DFT results

Task: estimate the PET-OMat-S (machine-learned potential) result for RuGe$_2$ (Cmce, orthorhombic).
Answer: cell volume per atom 16.6 Å3/atom

Task: estimate the GGA-PBEsol result for ordered ScCuGe$_{0.5}$Si$_{0.5}$Sb (P$\bar{4}$m2, tetragonal).
Answer: cell volume per atom 17.7 Å3/atom

Task: estimate the GGA-PBEsol result for InGa$_3$Al$_2$N$_6$ (R3, rhombohedral) (under biaxial strain of -2% in the (11$\bar{2}$0) plane).
Answer: cell volume per atom 11.3 Å3/atom

Q: What does r²SCAN+D3(BJ) give for CaCuAsF (P4/nmm, tetragonal) (-1% [100] uniaxial strain)?
A: The cell volume per atom is 16.0 Å3/atom.

Q: What does HSE06 hybrid DFT give for PtCu3 (Pm-3m)?
A: The cell volume per atom is 12.8 Å3/atom.

Task: estimate the r²SCAN+D3(BJ) result for C8H10INO (P-1).
Answer: cell volume per atom 10.2 Å3/atom

Q: What does MACE-MPA-0 (machine-learned potential) give for KAu2P (I-42d) (+1.5% biaxial strain in the (001) plane) (remark: doubtful)?
A: The cell volume per atom is 32.2 Å3/atom.

Q: What does rVV10 give for CS2 (Pnma) (at 1 GPa)?
A: The cell volume per atom is 22.9 Å3/atom.